[LAK with a full core hole on r2SCAN geometries] amorphous oxide with a metal composition of In:Ga:Zn = 3:1:1, O atom (neighbours Ga at 1.89 Å (which has 5 O), In at 2.03 Å (4 O), In at 2.17 Å (5 O); 2.61 Å from the defect) at an O vacancy (charge +2; the missing O was bonded to 4 In; nearest metals In at 2.4 Å, Ga at 2.4 Å, In at 2.6 Å, In at 2.7 Å and In at 2.7 Å), broadening = 1 eV, energy calibrated to expt. ZnO peak (remark: not checked against measurements; a learned potential made the glass; the structure isn't a minimum in HSE06): cross section at the 1st of 3 maxima in the O K-edge NEXAFS spectrum = 0.90 Mb, O K-edge absorption cross section at the 2nd of 3 peaks = 0.72 Mb, σ_peak (O K-edge XAS, peak 3 of 3) = 0.42 Mb
[transition-state theory on rev-vdW-DF2//r2SCAN+rVV10] W (110), bare, reaction Mo(CO)6 → Mo(CO)6* (between the inhibitors) at a full inhibitor layer of bis(dimethylamino)dimethylsilane (bound by SiMe2(NMe2)2 → SiC4H12N* + C2H6N*; 1.3 per nm²), supercell area 1.48 nm², p_gas = 10 Pa (remark: not checked against measurements; from a constrained structure, not a true saddle; the inhibitors move aside, over an unknown barrier; the top may be a constrained point on the way into the layer; with estimated vibrations): activation energy of the reaction from the adsorbed state, from the local Arrhenius slope at 250 °C = 0.38 eV, log10 k_fwd (k_fwd in s⁻¹, adsorbed reactant) at 250 °C = 6.7, log10(k_rev/s⁻¹) at 250 °C = -13.6, log10 of the probability of reaction per gas-surface collision at 250 °C = -7.4
[HSE06 ΔSCF] HfO₂ on (001) silicon, Si atom (bonded to 3 Si at 2.32 to 2.35 Å and 1 Sb at 2.60 Å; bonded to the added Sb; 1.9 Å into the Si from the interface) at a Si dangling bond (backed by three Si) with Sb in place of the Si (charge 0; 0.3 Å into the Si from the interface) in a stack (remark: atoms' shifts narrowly missed their lab check; one small model of the interface; the frozen core made Si's shifts 12% too large in test molecules): Si 2p CLS vs. the average BE inside defect-free Si = 0.01 eV
[LDA] perovskite SrTiO₃ with 1 Sr replaced by Ba in a supercell of 4 formula units, (111) film at -2% biaxial strain, space group Pm, pseudocubic axes a ≤ b ≤ c, single domain at 0 K and fixed strain (remark: the same calculation in r2SCAN+rVV10 missed its lab check; functionals disagree on how polar it is; for one orientation of the dopants; the cell is polar, so this may be a frozen ferroelectric's response; omits the quantum motion that keeps real SrTiO3 non-polar): ΔD/(ε0 ΔE) normal to the film between E = ±1 MV/cm = 249, P_ind normal to the film (E = 1 MV/cm, stiffer sense) = 16.74 μC/cm2, stored energy density at an out-of-plane field of 1 MV/cm in the stiffer direction = 6.59 J/cm³